crystal; case; method; remark; core-level Hf 4f7/2 binding energy (from the vacuum level of the adsorbate-free surface, calibrated to one measured line) [eV]
clean monoclinic HfO2(001) surface; "surface Hf atom (bonded to 4 O, and to Cl of the adsorbate; 0.8 Å below the adsorbate-free surface's top heavy atom) beside reacted Cl2 (split into Cl (on Hf) and Cl (on O)), adsorption density 0.95 nm⁻²"; r2SCAN ΔSCF on r2SCAN+rVV10 geometries; "its lab check passed, but had no case like this; the surface is metastable, as it has a lower form; its calibration, in a metal, may not carry over; other products may be lower; less sure for a transition metal in a compound"; 22.06